Calculated properties

With GGA-PBE, we obtain for ordered Zn0.25Cd0.75Se (No. 215) a hole effective mass mh* harmonically averaged over directions of 0.163 m0, a G_VRH of 17.60 GPa, a Hill Young's modulus EH of 47.03 GPa, an elastic modulus C11 of 62.07 GPa and an elastic modulus C12 of 40.79 GPa. Calculations on pyrite-type ZnSe2 (uniaxial [110] strain of -2%) with GGA-PBEsol yield a hole effective mass mh* harmonically averaged over directions of 0.340 m0, an E_strain of 2.324 meV/atom and a uniaxial stress (tension positive) of -1.829 GPa. With GGA-PBEsol, we obtain for ordered Sn0.5Si0.5O2 (No. 119) (remark: doubtful) a hole effective mass mh* harmonically averaged over directions of 2.835 m0. With BLYP, we obtain for SrLa2TiO6 (No. 155) (remark: doubtful) a hole effective mass mh* harmonically averaged over directions of 3.436 m0. Calculations on ordered W0.75Mo0.25Se2 (No. 25) with GFN1-xTB (tight binding) yield a hole effective mass mh* harmonically averaged over directions of 0.761 m0. With LDA, we obtain for TlAsF6 (No. 148) (in the unit cell of KAsF6) a hole effective mass mh* harmonically averaged over directions of 3.735 m0. Calculations on Ga4Se3S (P3m1) with LDA yield a hole effective mass mh* harmonically averaged over directions of 0.265 m0. Calculations on rocksalt KBr with LDA yield a hole effective mass mh* harmonically averaged over directions of 1.324 m0. With GGA-PBEsol, we obtain for spinel CdRh2O4 a hole effective mass mh* harmonically averaged over directions of 2.416 m0. Calculations on CsO3Cl (Pnma) with GGA-PBEsol (remark: doubtful) yield a hole effective mass mh* harmonically averaged over directions of 4.920 m0. With WC, we obtain for cubic SrZrO3 (biaxially strained by +2% in the (111) plane) a hole effective mass mh* harmonically averaged over directions of 1.281 m0, an E_strain of 9.877 meV/atom and an average of the two in-plane principal stresses (tension taken as positive) of 5.500 GPa. Calculations on ordered Ba0.5Sr0.5TiO3 (No. 107) (uniaxial [100] strain of +1.5%) with GGA-PBEsol (remark: doubtful) yield a hole effective mass mh* harmonically averaged over directions of 1.161 m0.